Computed values

According to SCAN+rVV10, MnCoN2 (I-42d) has an electronic density of states near the Fermi level (within about 0.2 eV) of 0.644 states/eV per atom.